Sr4Sn4O11 (P1), electrons | r2SCAN with spin–orbit coupling | 600 K Seebeck coefficient when doped to 1e+18 carriers per cubic centimeter -662 uV/K | 600 K Seebeck coefficient when doped to 1e+19 carriers per cubic centimeter -465 uV/K | 600 K Seebeck coefficient when doped to 1e+20 carriers per cubic centimeter -274 uV/K | 600 K Seebeck coefficient when doped to 1e+21 carriers per cubic centimeter -112 uV/K
AlGeTe₃ (P-31m), hole transport | r2SCAN with spin–orbit coupling (remark: The undoped crystal's own electrons and holes change the coefficient by 10 μV/K or more up to 10¹⁸ per cm³ at 900 K, and the second set's often at heavier doping and lower temperature too. Those values hang on the gap, and on giving electrons and holes the same relaxation time. r2SCAN usually makes a gap too narrow. HSE06 gives these bands a gap of 1.39 eV) | 600 K Seebeck coefficient when doped to 1e+18 carriers per cubic centimeter 607 uV/K | 600 K Seebeck coefficient when doped to 1e+19 carriers per cubic centimeter 412 uV/K | 600 K Seebeck coefficient when doped to 1e+20 carriers per cubic centimeter 244 uV/K | 600 K Seebeck coefficient when doped to 1e+21 carriers per cubic centimeter 128 uV/K
kesterite copper zinc germanium selenide, conduction electrons | r2SCAN with spin–orbit coupling (remark: The undoped crystal's own electrons and holes change the coefficient by 10 μV/K or more up to 10¹⁸ per cm³ at 600 K and up to 10¹⁹ at 900 K, and the second set's often at heavier doping and lower temperature too. Those values hang on the gap, and on giving electrons and holes the same relaxation time. r2SCAN usually makes a gap too narrow. HSE06 gives these bands a gap of 0.99 eV) | 600 K Seebeck coefficient when doped to 1e+18 carriers per cubic centimeter -246 uV/K | 600 K Seebeck coefficient when doped to 1e+19 carriers per cubic centimeter -194 uV/K | 600 K Seebeck coefficient when doped to 1e+20 carriers per cubic centimeter -121 uV/K
huntite-type holmium aluminum borate, hole transport | HSE06 (remark: The holes are so heavy that they may hop rather than move in bands, which the calculation assumes) | 600 K Seebeck coefficient when doped to 1e+18 carriers per cubic centimeter 926 uV/K | 600 K Seebeck coefficient when doped to 1e+19 carriers per cubic centimeter 728 uV/K | 600 K Seebeck coefficient when doped to 1e+20 carriers per cubic centimeter 530 uV/K | 600 K Seebeck coefficient when doped to 1e+21 carriers per cubic centimeter 335 uV/K
BaSn₂IF₅ (Pmma), hole transport | HSE06 with spin–orbit coupling | 600 K Seebeck coefficient when doped to 1e+18 carriers per cubic centimeter 586 uV/K | 600 K Seebeck coefficient when doped to 1e+19 carriers per cubic centimeter 387 uV/K | 600 K Seebeck coefficient when doped to 1e+20 carriers per cubic centimeter 192 uV/K | 600 K Seebeck coefficient when doped to 1e+21 carriers per cubic centimeter 40 uV/K
Cu₂InAlSe₄ (I-4), hole transport | r2SCAN with spin–orbit coupling (remark: The undoped crystal's own electrons and holes change the coefficient by 10 μV/K or more up to 10¹⁸ per cm³ at 600 K and up to 10¹⁹ at 900 K, and the second set's often at heavier doping and lower temperature too. Those values, of which some even have their sign reversed, hang on the gap, and on giving electrons and holes the same relaxation time. r2SCAN usually makes a gap too narrow. HSE06 gives these bands a gap of 1.42 eV) | 600 K Seebeck coefficient when doped to 1e+18 carriers per cubic centimeter 687 uV/K | 600 K Seebeck coefficient when doped to 1e+19 carriers per cubic centimeter 515 uV/K | 600 K Seebeck coefficient when doped to 1e+20 carriers per cubic centimeter 321 uV/K | 600 K Seebeck coefficient when doped to 1e+21 carriers per cubic centimeter 149 uV/K
Sr5Te4S (I4/mmm), holes | r2SCAN with spin–orbit coupling | 600 K Seebeck coefficient when doped to 1e+18 carriers per cubic centimeter 520 uV/K | 600 K Seebeck coefficient when doped to 1e+19 carriers per cubic centimeter 325 uV/K | 600 K Seebeck coefficient when doped to 1e+20 carriers per cubic centimeter 154 uV/K | 600 K Seebeck coefficient when doped to 1e+21 carriers per cubic centimeter 55 uV/K
CdI2-type magnesium iodide (P-3m1), hole transport | HSE06 with spin–orbit coupling | 600 K Seebeck coefficient when doped to 1e+18 carriers per cubic centimeter 670 uV/K | 600 K Seebeck coefficient when doped to 1e+19 carriers per cubic centimeter 472 uV/K | 600 K Seebeck coefficient when doped to 1e+20 carriers per cubic centimeter 278 uV/K | 600 K Seebeck coefficient when doped to 1e+21 carriers per cubic centimeter 109 uV/K
TiSnO4 (Cmmm), electrons | r2SCAN with spin–orbit coupling | 600 K Seebeck coefficient when doped to 1e+18 carriers per cubic centimeter -552 uV/K | 600 K Seebeck coefficient when doped to 1e+19 carriers per cubic centimeter -355 uV/K | 600 K Seebeck coefficient when doped to 1e+20 carriers per cubic centimeter -173 uV/K | 600 K Seebeck coefficient when doped to 1e+21 carriers per cubic centimeter -62 uV/K
ZnTiN2 (Pna21), electrons | HSE06 with spin–orbit coupling | 600 K Seebeck coefficient when doped to 1e+18 carriers per cubic centimeter -646 uV/K | 600 K Seebeck coefficient when doped to 1e+19 carriers per cubic centimeter -449 uV/K | 600 K Seebeck coefficient when doped to 1e+20 carriers per cubic centimeter -256 uV/K | 600 K Seebeck coefficient when doped to 1e+21 carriers per cubic centimeter -102 uV/K
ABW-type RbAlSiO₄, hole transport | HSE06 with spin–orbit coupling | 600 K Seebeck coefficient when doped to 1e+18 carriers per cubic centimeter 772 uV/K | 600 K Seebeck coefficient when doped to 1e+19 carriers per cubic centimeter 574 uV/K | 600 K Seebeck coefficient when doped to 1e+20 carriers per cubic centimeter 376 uV/K | 600 K Seebeck coefficient when doped to 1e+21 carriers per cubic centimeter 183 uV/K
BiInTe2 (R3m), holes | r2SCAN with spin–orbit coupling (remark: The undoped crystal's own electrons and holes change the coefficient by 10 μV/K or more up to 10²⁰ per cm³ at 300 K, up to 10²⁰ at 600 K and up to 10²⁰ at 900 K, and the second set's often at heavier doping and lower temperature too. Those values hang on the overlap, and on giving electrons and holes the same relaxation time. r2SCAN can close a real gap. HSE06 gives these bands no gap) | 600 K Seebeck coefficient when doped to 1e+18 carriers per cubic centimeter 18 uV/K | 600 K Seebeck coefficient when doped to 1e+19 carriers per cubic centimeter 26 uV/K | 600 K Seebeck coefficient when doped to 1e+20 carriers per cubic centimeter 82 uV/K | 600 K Seebeck coefficient when doped to 1e+21 carriers per cubic centimeter 67 uV/K
Zn₂SnGeP₄ (I-4), conduction electrons | HSE06 with spin–orbit coupling | 600 K Seebeck coefficient when doped to 1e+18 carriers per cubic centimeter -601 uV/K | 600 K Seebeck coefficient when doped to 1e+19 carriers per cubic centimeter -407 uV/K | 600 K Seebeck coefficient when doped to 1e+20 carriers per cubic centimeter -236 uV/K | 600 K Seebeck coefficient when doped to 1e+21 carriers per cubic centimeter -111 uV/K
Ag₂SiTe₂Se (Cmc2₁), hole transport | HSE06 with spin–orbit coupling | 600 K Seebeck coefficient when doped to 1e+18 carriers per cubic centimeter 596 uV/K | 600 K Seebeck coefficient when doped to 1e+19 carriers per cubic centimeter 399 uV/K | 600 K Seebeck coefficient when doped to 1e+20 carriers per cubic centimeter 212 uV/K | 600 K Seebeck coefficient when doped to 1e+21 carriers per cubic centimeter 83 uV/K
K2Sn(NH2)6 (R-3), holes | HSE06 with spin–orbit coupling (remark: The holes are so heavy that they may hop rather than move in bands, which the calculation assumes) | 600 K Seebeck coefficient when doped to 1e+18 carriers per cubic centimeter 813 uV/K | 600 K Seebeck coefficient when doped to 1e+19 carriers per cubic centimeter 615 uV/K | 600 K Seebeck coefficient when doped to 1e+20 carriers per cubic centimeter 416 uV/K | 600 K Seebeck coefficient when doped to 1e+21 carriers per cubic centimeter 215 uV/K
Sr₂Zr₇O₁₆ (R-3), hole transport | r2SCAN with spin–orbit coupling | 600 K Seebeck coefficient when doped to 1e+18 carriers per cubic centimeter 725 uV/K | 600 K Seebeck coefficient when doped to 1e+19 carriers per cubic centimeter 527 uV/K | 600 K Seebeck coefficient when doped to 1e+20 carriers per cubic centimeter 329 uV/K | 600 K Seebeck coefficient when doped to 1e+21 carriers per cubic centimeter 141 uV/K